| formula | space group | case | functional | remark | ²⁹Si a<sub>iso</sub> [MHz] | axial spin-dipolar term b of the ²⁹Si A-tensor (A∥ = a<sub>iso</sub> + 2b) [MHz] |
|---|---|---|---|---|---|---|
| diamond cubic Si | Fd-3m | Ge on Si's site next to a vacancy of Si, charge +1, spin 1/2, about Cs symmetry, nucleus: Si with 3 Si at 2.34 Å, with the most spin | HSE06 | sensitive to the k-mesh; rough, as it's sensitive to the k-mesh; the isotropic part lacks core polarization | -341 | -56.0 |